With r2SCAN, we obtain for In₂Sr₄S₅ [R3̄m, rhombohedral] a calculated energy band gap of 1.20 eV.

With AMSET without the carriers' screening of phonons (r2SCAN's bands fitted to HSE06's, with spin-orbit coupling), we obtain for ordered ZnAs₀.₅P₀.₅ [Pca2₁, orthorhombic] (temperature: 600, bands: hse06, carriers: electrons, doping: 19) an n-type carrier mobility at 600 K computed with AMSET of 139 cm² V⁻¹ s⁻¹, an electron drift mobility along the second-best axis at T = 600 K from AMSET of 140 cm² V⁻¹ s⁻¹, a relative contribution of polar optical phonons to electron scattering in the pure crystal at 600 K of 95 %, an inverse electron lifetime due to polar phonons in the impurity-free crystal at 600 K of 44.3 per ps, an electron mobility at n = 10¹⁹ cm⁻³ and 600 K (AMSET) of 117 cm² V⁻¹ s⁻¹ and an electrical conductivity at an electron concentration of 10¹⁹ cm⁻³ and 600 K (AMSET) of 187 S/cm.

Calculations on Be₁₃Pd₂Li₃ [P6̄m2, hexagonal] with PBEsol yield a cell volume per atom of 9.5 Å³ per atom.

Calculations on InZnCdOF₅ [P2₁/c, monoclinic] with r2SCAN+rVV10 yield a theoretical density of 5.83 g cm⁻³, a ΔE vs. competing phases of 52 meV atom⁻¹ and a cohesion energy of 3.89 eV/atom.

With r2SCAN+U, we obtain for VF₂ [Pmn2₁, orthorhombic] (remark: the magnetic order is undecided) a net spin moment of 0.00 μB per atom.

With HSE06, we obtain for CoSbS [P2₁3, cubic] a calculated energy band gap of 1.40 eV. Experimentally, CoSbS (Pbca) has a band gap of 0.69 eV (undoped, from high-temperature resistivity, Arrhenius fit of resistivity).

With r2SCAN, we obtain for the (112̄2) surface of WC-type VN [P6̄m2, hexagonal] an E_vac − E_F of 3.28 eV. As measured, VN (Fm-3m) has a work function of 2.75 eV (thermionic emission).

With HSE06, we obtain for FeAlO₄H₂ [Pmn2₁, orthorhombic] a calculated energy band gap of 3.25 eV.

Calculations on AlTi₂Ge₃ [Amm2, orthorhombic] with r2SCAN yield a theoretical density of 5.96 g cm⁻³, a ΔE vs. competing phases of -7 meV atom⁻¹, a cohesion energy of 4.57 eV/atom and a density of states at the Fermi level of 0.30 per eV per atom.

With linear response in r2SCAN, we obtain for Nb₄CP₃ [P6₃/mmc, hexagonal] (spin-orbit: if heavy) an EPC constant λ (r2SCAN, SOC-corrected where applicable) of 0.26.

With r2SCAN+rVV10, we obtain for Cs4Pd [Im-3m] a majority-minus-minority spin polarisation of the current of 0.00 %, a Fermi velocity (RMS average) of 3.04 10⁵ m/s, a lowest intraband plasma frequency over all polarization directions of 1.17 eV, a ρ_0λ of 111.8 10⁻¹⁶ Ω m², a ρλ figure of merit along the optimum axis of 111.8 10⁻¹⁶ Ω m² and a ρ × λ (worst-case axis) of 111.8 10⁻¹⁶ Ω m².

With r2SCAN, we obtain for La3Lu5Pd4 [Pm] a shear modulus μ of 16 GPa and a Young's modulus (Y) of 44 GPa.

Calculations on La4Se4I [I4/m] with r2SCAN+rVV10 yield a variation of reflectance R with polarisation at 555 nm of 7 points.

Calculations on Ga₂Mg₃SiO₈ [P4₃32, cubic] (temperature: 300) with r2SCAN yield a c-axis lattice thermal conductivity at room temperature from the Boltzmann transport equation with r2SCAN of 29.48 W/m-K.

With r2SCAN+rVV10, we obtain for GeSiB₅ [C2/m, monoclinic] a calculated smallest valence-to-conduction band separation at the same k-point of 1.76 eV.

With r2SCAN, we obtain for PtGa2O5 [C2/m] a shear modulus μ of 54 GPa and a Young's modulus (Y) of 140 GPa.

Calculations on TaNb5Sn2 [P-4m2] with r2SCAN yield a theoretical density of 9.84 g cm⁻³, a ΔE vs. competing phases of 0 meV atom⁻¹, a cohesion energy of 6.03 eV/atom and a density of states at the Fermi level of 1.18 per eV per atom.

Calculations on the (102) surface of LiBTe2 [I-42d] with r2SCAN+rVV10 yield a surface energy per unit area of 0.44 J m-2.

Calculations on TiFeRhAl [P42/mmc] with r2SCAN yield a net spin moment of 0.00 μB per atom.

Calculations on GaCu₅Te₄ [I4̄2m, tetragonal] with r2SCAN+rVV10 yield a net spin moment of 0.00 μB per atom.

Calculations on AgGeAsSe₃ [Cc, monoclinic] with r2SCAN yield a net spin moment of 0.00 μB per atom.

With r2SCAN+U, we obtain for Cr2Ti3GeO11 [P-1] a cell volume per atom of 10.1 Å³ per atom.

Calculations on Co2AlGe2 [P-3m1] with r2SCAN yield a net spin moment of 0.00 μB per atom.

With r2SCAN, we obtain for Fe₆TbGe₄ [R3̄m, rhombohedral] a B_0 of 134 GPa.